DFT results

Calculations on chalcopyrite In$_{0.5}$Ga$_{0.5}$P in I$\bar{4}$2d (ε$_{biax}$ = +3% in the (001) plane, all other strains zero) with PET-OMAD-S (machine-learned potential) yield a strain energy of 18.81 meV per atom and a mean in-plane stress σ$_∥$ (positive = tensile) of 4.156 GPa.
Calculations on an ultrathin sheet of ordered Sn$_{0.5}$Ge$_{0.5}$O$_2$ (uniaxially strained by +0.8% along a shortest lattice vector) with PBEsol yield a strain energy of 0.633 meV per atom and an in-plane uniaxial stress (+ tensile, − compressive) of 1.071 N/m.
With PBE, we obtain for hexagonal barium metatitanate in P6$_3$/mmc (uniaxial [1$\bar{1}$00] strain of +2%) a strain energy of 3.459 meV per atom and a uniaxial stress (tension positive) of 4.014 GPa.
Calculations on ordered ZnSe$_{0.5}$Te$_{0.5}$ in R3m (under biaxial strain of -2.4% in the (0001) plane) with Stillinger-Weber (force field) yield a strain energy of 16.07 meV per atom and a mean in-plane stress σ$_∥$ (positive = tensile) of -4.518 GPa.
Calculations on GdGa$_2$AlO$_6$ in R3 (+1.5% strain along the [0001] axis, no transverse cell relaxation) with MACE-MPA-0 (machine-learned potential) yield a strain energy of 1.731 meV per atom and a uniaxial stress (tension positive) of 3.446 GPa.
With PET-OMat-S (machine-learned potential), we obtain for Ti2ZrMoC4 in C2/m (+0.75% biaxial strain in the (001) plane) a strain energy of 2.021 meV per atom and a mean in-plane stress σ$_∥$ (positive = tensile) of 3.954 GPa.
Calculations on a sheet of GeSSe (-2.4% uniaxial strain in its plane, at right angles to a shortest lattice vector) with PBE yield a strain energy of 3.645 meV per atom and an in-plane uniaxial stress (+ tensile, − compressive) of -1.438 N/m.
With CHGNet 0.3.0 (machine-learned potential), we obtain for fluorite-type lutetium dihydride (under biaxial strain of -0.5% in the (111) plane) a strain energy of 0.184 meV per atom and a mean in-plane stress σ$_∥$ (positive = tensile) of -0.549 GPa.
Calculations on rock-salt magnesium telluride (under biaxial strain of +0.5% in the (001) plane) with PBE yield a strain energy of 0.428 meV per atom and a mean in-plane stress σ$_∥$ (positive = tensile) of 0.493 GPa.
Calculations on orthorhombic gadolinium scandium oxide (under biaxial strain of -0.5% in the (001) plane) with SevenNet-0 (machine-learned potential) yield a strain energy of 0.537 meV per atom and a mean in-plane stress σ$_∥$ (positive = tensile) of -1.352 GPa.
Calculations on HfTaV$_4$ in R$\bar{3}$m (under biaxial strain of -4.5% in the (11$\bar{2}$0) plane) with PET-MAD-S 1.6 (machine-learned potential) yield a strain energy of 43.22 meV per atom and a mean in-plane stress σ$_∥$ (positive = tensile) of -10.52 GPa.
With PET-OMAD-S (machine-learned potential), we obtain for ZnTe in F-43m (+1.6% biaxial strain in the (001) plane) a strain energy of 2.715 meV per atom and a mean in-plane stress σ$_∥$ (positive = tensile) of 0.960 GPa.
With LDA, we obtain for α-gallium sesquioxide (uniaxial [1$\bar{1}$00] strain of +1.5%) a strain energy of 1.889 meV per atom and a uniaxial stress (tension positive) of 4.174 GPa.
With PBEsol, we obtain for Li$_2$PdO$_2$ in Immm (uniaxial [010] strain of -2.25%) a strain energy of 2.462 meV per atom and a uniaxial stress (tension positive) of -3.078 GPa.
Calculations on ordered Si$_{0.5}$Ge$_{0.25}$Sn$_{0.25}$ in P3m1 (under biaxial strain of +3% in the (0001) plane) with GFN1-xTB (tight binding) yield a strain energy of 16.56 meV per atom and a mean in-plane stress σ$_∥$ (positive = tensile) of 3.376 GPa.
With PBEsol, we obtain for B20 CoSi in P213 (-3% biaxial strain in the (001) plane, other dimensions held) a strain energy of 37.70 meV per atom and a mean in-plane stress σ$_∥$ (positive = tensile) of -20.45 GPa.
Calculations on Ba$_2$SnTiO$_6$ in P4/mmm (under biaxial strain of +1.5% in the (110) plane) with SevenNet-0 (machine-learned potential) yield a strain energy of 5.422 meV per atom and a mean in-plane stress σ$_∥$ (positive = tensile) of 4.049 GPa.
With PET-OMAD-S+D3(BJ) (machine-learned potential), we obtain for W$_2$MoSi$_6$ in C222 (under biaxial strain of -0.5% in the (001) plane) a strain energy of 0.884 meV per atom and a mean in-plane stress σ$_∥$ (positive = tensile) of -2.244 GPa.
Calculations on Li$_2$PNbS$_6$ in R3 (+2% strain along the [1$\bar{1}$00] axis, no transverse cell relaxation) with PBE+D3(BJ) yield a strain energy of 1.133 meV per atom and a uniaxial stress (tension positive) of 1.137 GPa.
With CHGNet 0.3.0 (machine-learned potential), we obtain for Zn$_2$ScAl$_3$O$_8$ in R$\bar{3}$m (under biaxial strain of +0.8% in the (0001) plane) a strain energy of 1.029 meV per atom and a mean in-plane stress σ$_∥$ (positive = tensile) of 1.956 GPa.
Calculations on layered lithium cobalt dioxide (uniaxial [0001] strain of +3%) with LDA yield a strain energy of 4.191 meV per atom and a uniaxial stress (tension positive) of 5.868 GPa.
Calculations on Mg$_3$PAs in Cmme (under biaxial strain of -2% in the (100) plane) with PET-OMAD-S+D3(BJ) (machine-learned potential) yield a strain energy of 7.278 meV per atom and a mean in-plane stress σ$_∥$ (positive = tensile) of -2.791 GPa.
Calculations on Ga$_2$InP$_2$As in Imm2 (-2.4% strain along the [100] axis, no transverse cell relaxation) with GFN1-xTB (tight binding) yield a strain energy of 5.223 meV per atom and a uniaxial stress (tension positive) of -3.017 GPa.
With PET-OMat-S (machine-learned potential), we obtain for an ultrathin sheet of ordered Al$_{0.625}$Ga$_{0.375}$Te$_{0.5}$Se$_{0.5}$ (biaxially strained in plane by -1.6%) a strain energy of 4.318 meV per atom and an avg. in-plane σ$_{2D}$ (tension > 0) of -1.304 N/m.